Compound; Symmetry; Case; Theory; Remark; tin-119 hyperfine tensor eigenvalue with the smallest absolute value [MHz]; A(¹¹⁹Sn) principal value (middle in magnitude) [MHz]; Largest-magnitude principal value of the ¹¹⁹Sn hyperfine tensor [MHz]
rutile SnO2; P42/mnm; O vacancy (VO), charge +1, spin 1/2, about C2v symmetry, nucleus: Sn with 6 O at 2.05 to 2.09 Å, 4.82 Å from the atom with the most spin, mean of 4 alike; HSE06; the isotropic part lacks core polarization; -130; -130; -132